Simulation summary

crystal & case & functional & remark & initial-state average ICOHP of the back bonds to O left unbroken, for surface Mo that gains 1 added F neighbours [eV] & mean ICOHP of the intact Mo–O back bonds after modification, for surface Mo bonded to 1 added F [eV] \\
\hline
initially pristine α-MoO3(010) after substitution of 2 F for each of 0.8 O atoms per nm² & surface unit cell of 1.29 nm² & r2SCAN+rVV10 & from a provisional projection; the slab may be too thin & -5.66 & -5.77 \\